Computed values

With LDA, we obtain for the point defect B_Si (site 2 of 3) in ordered Sn₀.₂Si₀.₃Ge₀.₅ (Cm) (1/9 substitution) (remark: doubtful) a ΔE_sub of 0.98 eV.